amorphous InGaZnO4 with a low mass density of 4.75 g cm⁻³, In atom (bonded to 5 O; 3.66 Å from the defect) at interstitial H (charge +1; as a hydroxyl; nearest metals Ga at 2.6 Å, In at 2.8 Å, Ga at 2.9 Å, Zn at 3.0 Å and Zn at 3.4 Å) | DFT-r2SCAN (remark: such values missed their lab check, which had only other elements; a learned potential made the glass) | quadrupole coupling C_Q of ¹¹⁵In: 238 MHz | field-gradient asymmetry η: 0.81
amorphous mixed oxide of indium, gallium and zinc in the atomic proportions 2:1:3, Zn atom (neighbours O at 1.90, 1.95 and 1.96 Å; nearest metal Ga at 2.88 Å; 1.91 Å from the defect) at an O vacancy (charge +1; the missing O was bonded to 1 Ga and 3 Zn; nearest metals Ga at 1.8 Å, Zn at 1.9 Å, Zn at 2.4 Å, Zn at 2.4 Å and Zn at 3.3 Å) | DFT-r2SCAN (remark: a learned potential made the glass; it may ionize in a larger cell; this form is never the stable one in HSE06) | net s spin on the atom (in its PAW sphere): 0.029 electrons | net p spin on the atom (in its PAW sphere): 0.038 electrons | net d spin on the atom (in its PAW sphere): 0.011 electrons
Si(100)(2×1) with 0.5 ML OH and 0.5 ML H paired on each dimer, with OH confined to one side of the row, intact adsorbed ZrCl4, adsorbed at a surface density of 0.85 × 10¹⁴ per cm² | r²SCAN on r²SCAN+rVV10 geometries | shift of the vacuum level by the adsorbate (relative to the adsorbate-free surface): 1.17 eV
(La, Mo) co-doped anatase TiO2 (2 La_Ti + 1 Mo_Ti in 8 f.u.), relaxed to zero stress, lowest-energy configuration sampled, SG P1 | r²SCAN+rVV10 (remark: not checked against measurements; the anatase cell is probably only metastable; the anatase cell is partly reconstructed) | largest displacement of O from its ideal site: 1.34 Å
4H-SiC (space group P63mc), F on C's site next to a vacancy of C, 4H polytype, charge +1, on the C site with 4 Si at 1.89 Å and the C site with 4 Si at 1.88 to 1.90 Å, atom: Si with 1 F at 1.64 Å, 2 C at 1.83 Å and 1 Si at 2.43 Å, 1.6 Å from the defect | HSE06 ΔSCF on r²SCAN geometries (remark: such values missed their lab check; the frozen core may make Si's shifts 10 to 20% too large) | core-level Si 2p binding-energy shift (relative to the same site in the perfect crystal): 0.62 eV | core-level Si 2p binding-energy shift (relative to the mean over Si's sites in the perfect crystal): 0.64 eV
rubidium-intercalated graphite (RbC8), structure optimized with r2SCAN, axes chosen so that c > b > a | DFT-HSE06 | ballistic conductance per area (across the (111) plane): 0.391 ×10¹⁵ S/m²
amorphous mixed oxide of indium, gallium and zinc in the atomic proportions 5:1:3, In atom (bonded to 6 O; to 5 O without the defect; 3.31 Å from the defect) at interstitial H (charge -1; as H on metal; nearest metals In at 1.8 Å, In at 2.1 Å, Zn at 2.3 Å, In at 3.2 Å and In at 3.3 Å) | DFT-r2SCAN (remark: not checked against measurements; a learned potential made the glass; usually not the lowest form at this charge; includes a lasting rearrangement of the glass; without the cell's charged background, about 0.2 eV higher per unit of positive charge; with the core hole its sign may differ) | initial-state In 1s binding-energy shift (relative to its element's mean in the defect-free film): 0.03 eV | initial-state In 1s binding-energy shift (relative to the same atom without the defect): -0.02 eV
the aqueous cleavage of the Si-Cl bond of SiCl(OH)2-Cl by OH⁻, 3 further explicit waters, etchant at 1 mol/L, direct path with no adduct | ωB97M-V/C-PCM//B3LYP-D4 (remark: this method missed its lab check; the change with temperature is unreliable) | log10 of the Eyring rate per bond in s⁻¹ (80 °C, 1 mol/L of etchant): 5.8
AlH3(N(CH3)3)* on mixed Al/Co-terminated CoAl(110) | detailed balance with unit sticking on rev-vdW-DF2 (remark: this method missed its lab check on binding energies) | log10 of the desorption rate constant in s⁻¹ (200 °C): -18.8 | log10 of the desorption rate constant in s⁻¹ (300 °C): -12.6 | log10 of the desorption rate constant in s⁻¹ (400 °C): -8.3
amorphous mixed oxide of indium, gallium and zinc in the atomic proportions 2:1:1, 99 O atoms, melt-quench model no. 6, without defects | DFT-r2SCAN (remark: not checked against measurements; a learned potential made the glass) | mean initial-state O 1s binding-energy shift (of the 4 bonded to 1 In, 1 Ga and 2 Zn, relative to the mean of all): 0.08 eV | mean initial-state O 1s binding-energy shift (of the 4 bonded to 1 In and 3 Zn, relative to the mean of all): 0.03 eV
Mo (110), bare, reaction AlEt3 → AlEt2* + Et* (AlEt3 = triethylaluminium) at a full inhibitor layer of aniline (bound by aniline → C6H6N* + ½ H2; 2.6 per nm²), less one molecule per cell,, slab cell with a surface area of 1.54 nm² | r²SCAN+rVV10 (remark: an unconfirmed saddle) | Bader charge of the reacting Mo atom at the transition state: 0.23 e | Bader charge of the reacting Al atom at the transition state: 1.61 e | Bader charge of the reacting C atom at the transition state: -0.41 e
rhombohedral MoS2, W in an interstitial position | r²SCAN+rVV10 (remark: the spin is unsure; a lower state may be missing) | unpaired electrons (charge +2): 0.0 | unpaired electrons (charge +1): 1 | unpaired electrons (charge 0): 0.0 | local moment on the W atom (charge +1, in its PAW sphere): 0.54 μB